Calculated properties

At the PBEsol level, FeAlSe3 [Cmc21] shows a net moment of 0.2 μB per atom. At the PBEsol+SOC level, VWMoSe6 [P3m1] shows a net moment of 0.1 μB per atom.